First-principles data

one yttrium atom on an unsupported 1H-MoSe<sub>2</sub> monolayer with two neighbouring columns of selenium removed by RPBE on r2SCAN+rVV10 geometries (remark: not checked against measurements; the highest hop lies on one face, not in the crossing; leaving the opening costs more) => trans-sheet penetration energy barrier measured from the deepest adsorption or binding site 0.75 eV